First-principles data

PBEsol on HSE06 geometries gives an O vacancy with added NH (charge 0; 0.1 Å into the amorphous In3GaZn2O8 from the interface; nearest its centre are H at 0.5 Å, N at 0.5 Å and Zn at 2.0 Å) in a stack of a-HfO$_2$/a-In$_3$GaZn$_2$O$_8$ stack (remark: atoms' shifts narrowly missed their lab check; one small model of the interface; a lower structure may be missing) a change in initial-state Zn 2p binding energy caused by the defect at one atom 2.0 Å from its centre of 0.00 eV, a mean initial-state Hf 4f core-level shift (CLS) in binding energy due to the defect for 2 atoms at 2.3 Å from its centre of -0.12 eV, a change in initial-state O 1s binding energy caused by the defect at one atom 2.4 Å from its centre of -0.02 eV, an initial-state contribution to the defect-induced O 1s binding-energy shift ΔE$_B$ of an individual atom 2.8 Å from the defect center (algebraically lower of 2 distinct shifts at that distance) of -0.01 eV, an initial-state contribution to the defect-induced O 1s binding-energy shift ΔE$_B$ of an individual atom 2.8 Å from the defect center (algebraically higher of 2 distinct shifts at that distance) of 0.05 eV and an average initial-state O 1s BE shift due to the defect for the 2 atoms in the lower-valued of 2 groups 2.9 Å from its center of -0.06 eV.
PBEsol on HSE06 geometries predicts that N on O's site with added H (charge +6; 4.0 Å into the amorphous InGaZn4O7 from the interface; nearest its centre are Zn at 1.7 Å, O at 1.8 Å and H at 2.1 Å) in a stack of amorphous HfO2 on amorphous InGaZn4O7 (remark: atoms' shifts narrowly missed their lab check; one small model of the interface; includes a wider rearrangement of the stack; an unsure alignment; atoms move off their sites) has a change in initial-state Zn 2p binding energy caused by the defect at one atom 2.9 Å from its centre of 0.23 eV, a change in initial-state O 1s binding energy caused by the defect at one atom 2.9 Å from its centre of 2.93 eV, a change in initial-state In 3d binding energy caused by the defect at one atom 3.2 Å from its centre of 0.50 eV, a change in initial-state Ga 2p binding energy caused by the defect at one atom 3.4 Å from its centre of 0.55 eV, a change in initial-state O 1s binding energy caused by the defect at one atom 3.9 Å from its centre of 0.55 eV and a change in initial-state In 3d binding energy caused by the defect at one atom 3.9 Å from its centre of 0.79 eV.